## beta-silicon nitride, silicon on the nitrogen site adjacent to a nitrogen vacancy defect (Si_N–Vac_N), charge 0, on the N site with 3 Si at 1.73 Å and the N site with 3 Si at 1.73 to 1.74 Å, atom: N with 3 Si at 1.72 to 1.73 Å, 4.9 Å from the defect
r²SCAN results
remark: leaves out electrons in basins with no nucleus
net Bader charge on N in the ground state: -2.31 e
Bader charge difference Δq of N (defective minus pristine crystal): 0.00 e

## OH-terminated AlN(0001) with H₂O replacing OH on one in four of the top Al atoms, surface N atom (bonded to 4 Al; 2.4 Å below the surface's top heavy atom; one of 12 alike)
r2SCAN on r2SCAN+rVV10 geometries results
remark: the slab has an unscreened polarization field; the surface is metastable, as it has a lower form
net Bader charge of the nitrogen atom in the ground state: -2.39 e
Bader charge on core-ionised N, counting the hole's positive charge: -1.76 e
initial-state N 1s CLS range over like atoms (max − min): 0.41 eV